[GGA-PBEsol] C5Ge2Si3 (space group R3m): heat of formation = 0.50 eV/atom
[r2SCAN meta-GGA] KIF2 (space group P6_3/mmc, No. 194), -1.5% biaxial strain in the (10-10) plane (remark: without LO-TO splitting): maximum zone-center phonon frequency (no LO-TO splitting) = 472 1/cm
[PBEsol+DMFT] Mn2FeIn (space group F-43m, No. 216) (remark: not the ground state): largest long-lived d-shell local moment in the paramagnetic state = 3.678 Bohr magnetons, highest instantaneous on-site magnetic moment of the d electrons = 3.812 Bohr magnetons
[GGA-PBEsol] MgGa2Se3Te (space group P1, No. 1): atomic volume = 26.6 Å³ per atom
[r²SCAN+SOC] NiAlGe (space group F-43m, No. 216), +2.4% uniaxial strain along [110]: DOS near E_F (about ±0.2 eV) = 0.331 states/eV per atom, avg. Fermi velocity v_F = 8.993 10⁵ m/s, strain energy = 4.212 meV/atom, axial stress under uniaxial loading (tensile positive) = 4.067 GPa
[PBEsol+DMFT] ScRuCoIn (space group F-43m, No. 216): largest long-lived d-shell local moment in the paramagnetic state = 0.343 Bohr magnetons, highest instantaneous on-site magnetic moment of the d electrons = 1.451 Bohr magnetons, ratio of the quasiparticle effective mass to the band mass = 1.357
[optB86b-vdW] SrMg2H6 (space group P4/mmm, No. 123): second-order elastic constant C13 = 30.94 GPa, second-order elastic constant C33 = 82.49 GPa, second-order elastic constant C44 = 16.72 GPa, Hill-averaged Poisson ratio = 0.264, polycrystalline longitudinal elastic wave velocity v_l = 6.054 km s⁻¹, transverse elastic wave velocity in the polycrystal = 3.429 km s⁻¹
[DFT-LDA] Ba2SrSc (space group Pmmm): atomic volume = 40.6 Å³ per atom